compound, space group, system, functional, remark, result
Re₇Os, P-6m2, -, SG4, -, average DOS within approximately ±0.4 eV of the Fermi level 0.784 states/eV per atom; mixing energy relative to Re and Os in the P63/mmc structure -31.33 meV atom⁻¹
Ba₂SbH, P4/nmm, -, DFT (LDA), -, heat of formation -1.00 eV per atom
alpha-Ca, -, -, TPSS, -, average DOS within approximately ±0.2 eV of the Fermi level 1.280 states/eV per atom; Fermi velocity averaged over the Fermi surface 4.280 10⁵ m/s
TlCdSbCl₆, P312, -, DFT-HSE06, -, calculated energy band gap 3.82 eV
Rb₃K₃TeS₂Se₃, R3, -, DFT-PBEsol, without LO-TO splitting, ω_max(Γ) 357 cm⁻¹
ZrTi₃N₄O₂, Amm2, -, DFT-r2SCAN, -, heat of formation -2.20 eV per atom
TiPt₂, I4/mmm, -, RPA@r2SCAN, -, heat of formation -0.85 eV per atom
TaAuCu, P-6m2, -, EAM (force field), -, second-order elastic constant C44 17.62 GPa; isotropic Poisson ratio (VRH) 0.403; isotropic aggregate VP 3.432 km/s; S-wave velocity of the polycrystalline material 1.386 km/s; θD^el 185.1 K
Mg₂AuGaS₄, I-42m, -, r2SCAN+rVV10+SOC, -, calculated energy band gap 1.77 eV
ordered AlP₀.₂₅As₀.₇₅, I-42m, -, WC, -, heat of formation -0.51 eV per atom
Sr2Ir2GaGe, P4mm, -, DFT-PBEsol, -, second-order elastic constant C33 47.64 GPa; second-order elastic constant C44 29.58 GPa; orientationally averaged unscreened plasma frequency 3.202 eV; intraband plasma energy for polarisation parallel to the basal plane 3.110 eV; Drude ħω_p (c-axis component) 3.378 eV; ρ0λ averaged over transport directions 20.88 10⁻¹⁶ Ω m²
HfPd₄Au, F-43m, -, r2SCAN+rVV10, -, heat of formation -0.44 eV per atom
Sc₃Mo, Immm, -, DFT-PBEsol, without LO-TO splitting, ω_max(Γ) 247 cm⁻¹
ordered Ta₀.₅Nb₁.₅Sn, Amm2, -, DFT-PBEsol, -, heat of formation -0.17 eV per atom
TiMoN, Imma, -, SevenNet-l3i5 (machine-learned potential), doubtful: it relaxed to a cell whose proportions differ from the given one's by over 8%, wavenumber of the lowest-lying optical phonon at the Brillouin zone centre (negative if imaginary) 135.2 cm⁻¹
Co3Ga2Ge2, Immm, -, PBEsol+DMFT, -, long-time d-shell moment in the paramagnet (maximum over sites) 0.208 μ_B; highest instantaneous on-site magnetic moment of the d electrons 1.374 μ_B; quasiparticle mass enhancement 1.369
ZrAl₂, P6/mmm, "-4.5% uniaxial strain along [1-100], other dimensions held", HSEsol, -, wavenumber of the lowest-lying optical phonon at the Brillouin zone centre (negative if imaginary) 148.7 cm⁻¹
Ti₂AlC, R3m, -, rev-vdW-DF2, -, average DOS within approximately ±0.2 eV of the Fermi level 0.361 states/eV per atom; Fermi velocity averaged over the Fermi surface 4.038 10⁵ m/s; total energy with respect to the P63/mmc structure 24.27 meV atom⁻¹
In₂AlGaB₂As₆, P1, -, DFT (LDA), -, orientationally averaged effective hole mass (harmonic average) 0.099 m_0
Fe₅Sn, Cmmm, -, PET-OMat-S (machine-learned potential), without LO-TO splitting, ω_max(Γ) 294 cm⁻¹
InGaSe2Te, Cm, -0.75% biaxial strain in the (001) plane, r2SCAN+D3(BJ), -, "strain energy 1.105 meV atom⁻¹; average in-plane normal stress (+ tensile, − compressive) -0.855 GPa"
tetragonal SrC2, I4/mmm, -1.2% biaxial strain in the (110) plane, PBEsol0, -, calculated Eg^dir 4.419 eV
RhCu₂Al, P4/mmm, -, MS-B86bl, -, heat of formation -0.47 eV per atom
NbW3CN3, P3m1, -, DFT-PBEsol, -, "wavenumber of the lowest-lying optical phonon at the Brillouin zone centre (negative if imaginary) 91.90 cm⁻¹; phonon-limited basal-plane resistivity at 300 K 38.79 micro-ohm cm; ρc (phonon-limited, 300 K) 36.92 micro-ohm cm; electron-phonon mass enhancement parameter λ 0.966; electron mean free path at 300 K 3.424 nm"